Computed values

Formula; Symmetry; Functional; E_form [eV/atom]
TiMo3; Fm-3m; PET-OMAD-S (machine-learned potential); -0.12